At the PET-OMAD-S (machine-learned potential) level, Ti$_2$TaNbN$_4$ (P2/m, No. 10) shows an average volume per atom of 9.9 A^3/atom.
At the DFT-PBE level, Ni8SiGe3 (P-6m2) (at 4 GPa) shows an average volume per atom of 11.5 A^3/atom.
According to DFT-PBE, Cd$_3$ZnSe$_2$Te$_2$ (P3m1, No. 156) has an average volume per atom of 31.0 A^3/atom.
At the DFT-PBE level, Mg6ZnS7 (R-3m) shows an average volume per atom of 17.7 A^3/atom.